First-principles data

Compound	Symmetry	Case	Theory	Result
InGa2Bi3	I-4m2	(100) surface, 4.6 Å film	DFT (PBE)	electron affinity 3.83 eV
KYS₂	R3̄m, no. 166	(112̄0) face, slab thickness = 6.1 Å	DFT (r2SCAN)	electron affinity 2.27 eV
FeCoSi₂	P2₁, no. 4	(100) face, slab thickness = 4.4 Å	DFT (PBEsol)	mean distance to the nearest neighbour 2.273 Å; distance between the film's outermost nuclei 2.834 Å; shortest distance between two atoms 2.246 Å
platinum disulfide	P3̄m1, no. 164	ultrathin sheet, N = 3 layers	optB88-vdW	ionization potential 5.66 eV